Simulation summary

TiPt3S3Se5 (space group Cm)
functional: EV93
calculated E_gap: 0.28 eV

RbMgAgTe2, (100) film, about 9 Å thick, with S for the outermost Te
functional: HSE06
calculated minimum direct band gap: 1.984 eV